r2SCAN+U run on Mg5Ti13O30 (space group No. 8) finished: computed band gap = 0.4 eV
HSE06 run on KLi2LaCl6 (space group No. 146) finished: computed band gap = 6.4 eV
HSE06 run on Ba2NpS4 (space group No. 55) finished: computed band gap = 2.4 eV
HSE06 run on Bi2CrSe4Cl (space group No. 12) finished: computed band gap = 1.5 eV
HSE06 run on K3FeIn2O6 (space group No. 12) finished: computed band gap = 3.5 eV
HSE06 run on PbPdSi(P2O7)2 (space group No. 11) finished: computed band gap = 4.0 eV
HSE06 run on FeRu5Ga4 (space group No. 123) finished: computed band gap = 0.0 eV
r2SCAN run on Heusler Cu2HfAl (space group No. 225) finished: computed band gap = 0.0 eV
HSE06 run on Ir6Zn5Ge (space group No. 65) finished: computed band gap = 0.0 eV
HSE06 run on CeHBrCl (space group No. 187) finished: computed band gap = 4.1 eV
HSE06 run on AuSnTe (space group P213) finished: computed band gap = 0.0 eV
HSE06 run on TlCuIrBr6 (space group No. 5) finished: computed band gap = 1.2 eV
r2SCAN run on Ba2MoO5 (space group No. 107) finished: computed band gap = 3.4 eV
HSE06 run on Bi2Au5F21 (space group No. 2) finished: computed band gap = 3.6 eV
r2SCAN run on KBeAmF6 (space group No. 11) finished: computed band gap = 0.9 eV
HSE06 run on Sr3Tm2UP6 (space group C2/m) (remark: 4f levels left out) finished: computed band gap = 1.4 eV